DFT results

compound & case & method & density of states within about 0.4 eV of the Fermi energy [states/eV per atom] & electron spin polarization in an energy window around E_F [%] & total spin moment per cell [μ_B] & largest local magnetic moment (spin contribution) [μ_B] \\
\hline
D03 Fe3Ge & Re at the Fe position (Re_Fe) (next to 4 Fe and 4 Ge), substituted fraction x = 1/24 & DFT (r2SCAN) & 0.766 & -43.32 & 54.64 & 2.771 \\